{"formula": "hydrogenated amorphous silicon carbonitride (SiCN:H) with 39% H (modelled as Si36N22C28H54)", "case": "reaction Si-N + CH3OH → Si-OCH3 + H-N of one molecule with one Si-N bond, at one 1.77 Å bond picked for a low transition state, with the attacked Si bonded to 2 N and 2 C, and the leaving N to 1 H and 2 Si at angles of 116° and 118° to the bond, in the product", "xc": "r2SCAN+rVV10", "remark": "the glass is a bond-switching model; the attacked bond doesn't fully break", "q_Bader(attacked Si) [e]": 2.94, "leaving N Bader charge [e]": -1.62, "net Bader charge on the reacting molecule's O [e]": -1.38, "Bader charge on the transferred H atom [e]": 0.41}